Formula  Space group  Case  Method  E_f [eV per atom]
Hf3S4Se2  P-3m1  P-3m1 order with 17% unlike pairs  PBE+D3(BJ)  -1.6